Computed values

- monoclinic Pb2FeLiO6 (C2/c), (010) face, 7.9 Å film: r²SCAN (remark: not the ground state) work function φ 5.2 eV
- orthorhombic CuCaP2 (Cmcm), (001) face, 12.8 Å film: TM (remark: doubtful: the cells may differ in a second way, such as a distortion that only some of them made, so their differences needn't come from the stated change) work function φ 3.9 eV
- MnYGe, (001) film, about 14 Å thick (on the ordered crystal's own axes), with Mg for the outermost Y: r²SCAN (remark: doubtful) work function φ 3.6 eV
- monoclinic GeBiTe3 (P21/m), sheet, 1 layer: LDA work function φ 5.1 eV
- In2Hf5, (100) film, about 13 Å thick ({211} on the underlying cubic axes), with Sc for the outermost Hf: PBEsol work function φ 3.4 eV
- monoclinic ordered In0.75Ga0.25As0.5Sb0.5 (C2/m), (100) face, 13.4 Å film: r²SCAN work function φ 4.0 eV
- trigonal Sn2NbS6 (P-31m), sheet, 3 layers: r²SCAN+D3(BJ) (remark: doubtful: the cells may differ in a second way, such as a distortion that only some of them made, so their differences needn't come from the stated change) work function φ 6.1 eV
- tetragonal ZnAgSc4 (P4/mmm), (110) face, 4.6 Å film: LDA work function φ 3.4 eV